single oxygen vacancy with an added NH unit near the amorphous HfO2/amorphous In2O3 heterointerface, 1.3 angstroms inside the In2O3 (amorphous) from interface 1 by r2SCAN meta-GGA (remark: one site in one model; one charge is only metastable; the glass itself may hold the carrier; the passivant doesn't stay bonded at the defect; the defect moves or rebonds away from this site; a nearby site is lower; a lower state of another sort isn't counted; includes a wider rearrangement of the stack; an unsure charge correction; its depth differs with its charge; the same calculation in HSE06 missed its lab check) => defect level (+5/+4) above EV of a-In2O3 2.02 eV
m-ZrO2, Ru_{Zr}, charge 0, spin 1, about C1 symmetry, nucleus: Zr with 7 O at 2.05 to 2.26 Å, 3.17 Å from the atom with the most spin by DD-PBE0 on HSE06 geometries (remark: hardly checked against measurements for such a metal; the isotropic part lacks core polarization) => axial hyperfine parameter b of ⁹¹Zr (defined by A∥ = a + 2b) -1.03 MHz
Rh(111) (clean surface), O atom (in OH; bonded to H, and to 3 Rh of the surface) of the adsorbed product of the step H2O → OH* + H* (H2O dissociates at a bond to H), adsorption density 1.01 nm⁻² by RPBE ΔSCF on r2SCAN+rVV10 geometries (remark: the product may have lower forms) => EB(O 1s) (EF = 0, calibrated to one experimental line) 531.24 eV
MoOCl4 adsorbed on Mo(110) precovered with 10.7 CO per nm², 1.12 nm² cell by r2SCAN+rVV10//rev-vdW-DF2 (remark: the same calculation in rev-vdW-DF2 missed its lab check on clean surfaces; a pose with a barely broken bond is lower; an adsorbed state may be short-lived; it may split as it lands) => chemisorption or physisorption energy (negative if bound) -0.39 eV
clean AlAs(110), neutral O atom on As's site, 1.36 nm² cell by r2SCAN+rVV10 (remark: includes a rearrangement of the surface) => Bader charge of the O atom in the top atomic layer -1.86 e, net atomic charge of O from Bader analysis, fourth atomic layer -1.82 e
iodine transfer from cyclo[CH(SiI)CHCHCHCH]* to the Sc/Si-terminated ScSi(010) surface (forming cyclo[CH(Si)CHCHCHCH]* + I*, axes c < a < b) by r2SCAN+rVV10//rev-vdW-DF2 (remark: the same calculation in rev-vdW-DF2 missed its lab check) => ETS − EIS, with the adsorbed reactant as initial state 0.06 eV
gaseous Mn(CO)5, name: pentacarbonylmanganese by binary-encounter-Bethe (BEB) theory on G0W0 levels//ωB97X-D3(BJ) (remark: not checked against measurements) => rate coefficient for ionization by electron impact (Maxwell–Boltzmann distribution, k_BT_e = 2 eV) 5e-16 m³/s, rate coefficient for ionization by electron impact (Maxwell–Boltzmann distribution, k_BT_e = 3 eV) 3.2e-15 m³/s, rate coefficient for ionization by electron impact (Maxwell–Boltzmann distribution, k_BT_e = 5 eV) 1.9e-14 m³/s, rate coefficient for ionization by electron impact (Maxwell–Boltzmann distribution, k_BT_e = 10 eV) 1.1e-13 m³/s
aminated monoclinic HfO2(001), with 3.8 bridging NH2 and 3.8 bridging OH per nm², surface N atom (bonded to 2 H, O and Hf; donating an H bond to F; 0.2 Å above the adsorbate-free surface's top heavy atom) beside reacted ClF3 (split into ClF (with no bond to the surface) and 2 × F (on Hf)), coverage 0.95 per nm² by r2SCAN on r2SCAN+rVV10 geometries (remark: the surface is metastable, as it has a lower form; other products may be lower; less sure, as electrons probably drifted into a level that the hole pulls down) => Bader charge on N in the core-hole state, including the charge of the hole -0.88 e
atomic N adsorbed on α-cristobalite SiO2(101) with 4.9 OCH3 per nm², coverage 0.61 per nm² by r2SCAN+rVV10 (remark: at best metastable, as a reacted form is lower in r2SCAN+rVV10) => Bader charge on the adsorbate (net, positive for electron loss) -0.01 e, E_vac(after adsorption) − E_vac(before adsorption) 0.04 eV, absolute Hirshfeld spin moment of the adsorbate 2.86 Bohr magnetons
RuAl (CsCl-type) Σ9[1-10](221) STGB with W on Al sites, areal solute density 3.75 atoms/nm² by LAK + Landauer transport (remark: the same calculation in r2SCAN missed its lab check on pure metals' clean boundaries; the solute hardly binds there; the solute's site lies off the boundary plane; may not be converged) => change in specific resistance relative to the clean grain boundary 0.545 fΩ m², resistance–area product (RA) 1.45 fΩ m², ⟨R⟩, average electron reflection probability 66.6 %, Landauer G/A 0.4607 ×10¹⁵ S/m²
Si2CN4 in Aea2, Rh_{Si} by DD-RSH-CAM (remark: less sure for a partly filled d or f shell; a charge may not be stable; an unsure finite-size correction; the carriers may be the host's own) => ε(-4/-5) − Ev 7.40 eV, Ec − ε(-4/-5) 0.06 eV
SiH3SiH2 adsorbed on Si-terminated CoSi2(111) carrying 4.0 preadsorbed C5H5 per nm², simulation cell of 1.49 nm² in the surface plane by rev-vdW-DF2 (remark: the surface itself rearranges; the layer has a lower arrangement that the search missed) => Bader charge on the adsorbate (net) -0.14 e, work function shift upon adsorption 0.11 eV, highest harmonic wavenumber of the adsorbate 2147 cm⁻¹
Ru in P63/mmc, F-F pair (F off-centre on a vacant Ru site), 96-site cell, d = 2.60 Å (sites 4.27 Å apart), 3 host neighbours in common, CN(F–Ru) = 3 for each F by RPBE on rescaled r2SCAN geometries (remark: the same calculation in r2SCAN missed its lab check on indium's pairs in Cu and Ag; may include binding to the vacancy beside F) => Eb (positive if bound) 0.150 eV
monolayer hexagonal BN (h-BN), freestanding, one impact of a neutral 25 eV F atom, impinging along the normal, aimed 0.1 Å from the highest B, with the line 0.10 Å from an B atom and 1.38 Å from an N atom at the top, surface at 0 K, depths below the host's highest atom (above it negative) by r2SCAN molecular dynamics (remark: one trajectory, not a mean) => total kinetic energy of the slab atoms after 0.6 fs 0.00 eV, total kinetic energy of the slab atoms after 4.5 fs 0.01 eV, total kinetic energy of the slab atoms after 8.4 fs 0.06 eV, total kinetic energy of the slab atoms after 12.3 fs 0.36 eV, total kinetic energy of the slab atoms after 14.7 fs 5.69 eV, total kinetic energy of the slab atoms after 28.1 fs 12.62 eV
wurtzite ZnO in P63mc, Li_{Zn}-Li_{i} complex, charge 0, Cs symmetry, local vibrational mode: the 4th highest of 8, in a phonon gap by r2SCAN meta-GGA (remark: its lab check passed, but had no case like this; the structure may be metastable in r2SCAN) => wave number within the harmonic approximation 361 cm⁻¹
2×1-reconstructed Si(100) surface with each dimer atom capped by a single hydrogen atom, reaction Si-H* + BMe3 → Si-BMe2* + CH4 (ligand exchange on a hydrogen-ended surface), periodic cell with a 1.18 nm² cross section by HSE06-D3(BJ)//r2SCAN+rVV10 with a CCSD(T) cluster correction (remark: not checked against measurements) => activation energy from the adsorbed state 1.15 eV, transition-state energy relative to the separated reactants 0.80 eV, backward activation energy from the adsorbed product complex 1.18 eV, effective barrier with desorption included (largest climb from any state to a later one along the reaction path) 1.15 eV